At the hybrid DFT (HSE06) level, Al1 P3 [R-3m, #166] shows a theoretical energy band gap of 0.00 eV.
At the DFT (r2SCAN) level, Al6 Ba1 Rh1 [P4/mmm, #123] shows a theoretical energy band gap of 0.00 eV.
At the hybrid DFT (HSE06) level, Ag1 Cu1 F8 Rb2 [Immm, #71] shows a theoretical energy band gap of 3.85 eV.
At the DFT (r2SCAN) level, Ba1 Co2 Ga3 [Cmcm, #63] shows a theoretical energy band gap of 0.00 eV.
At the hybrid DFT (HSE06) level, CrNb2Te4 [C2/m] shows a theoretical energy band gap of 0.00 eV.
At the hybrid DFT (HSE06) level, C₇H₇N₁₃O₇ [P-1, #2] shows a theoretical energy band gap of 3.32 eV.
At the hybrid DFT (HSE06) level, Rb₂LiCmI₆ [Fm-3m, #225] shows a theoretical energy band gap of 4.02 eV.
According to hybrid DFT (HSE06), F1 K3 O4 Ru1 [I4/mcm, #140] has a theoretical energy band gap of 2.70 eV.